r2SCAN+D4 gives baddeleyite-type NbON (P2<sub>1</sub>/c) a net magnetic moment of 0.0 μB/atom.